formula  space group  system  theory  remark  result
SrAl  -  (10-10) film, about 12 Å thick  HISS+SOC  -  computed Eg 0.00 eV
Y3Si  Pnma, No. 62  neutral Y vacancy defect (14-fold site), 32-atom cell, Y-rich  r²SCAN  -  formation energy 2.73 eV
Mg3CdZn2S6  R3m, No. 160  neutral Zn vacancy defect (site 1 of 2), 48-atom cell, from the pure elements  r2SCAN+rVV10  doubtful: it includes the strain energy of another functional's geometry  formation energy 4.68 eV
CoNi3Al3 (100)  Imm2, No. 44  6.6 Å film  HSE  doubtful: the cells may be in different spin or electronic states, so their differences needn't come from the stated change  net magnetization 0.44 μB per atom
B3P2As  P3m1, No. 156  -  LDA  doubtful: it includes the strain energy of another functional's geometry  formation energy per atom -0.29 eV per atom
Nb3NiSe6  P6322, No. 182  -  BEEF-vdW  not the ground state  density of electronic states g(E) within roughly 0.4 eV on either side of the Fermi level 0.600 states/eV per atom; spin polarisation in the vicinity of the Fermi level -2.23 %; largest local spin magnetic moment μ_spin 0.815 Bohr magnetons
V3Mo (010)  Cmcm, No. 63  16.8 Å film  PET-OMAD-S (machine-learned potential)  -  surface energy γ 2.65 J/m2
Ag4In5 (100)  C2/m, No. 12  10.0 Å film  HISS  doubtful  WF 4.23 eV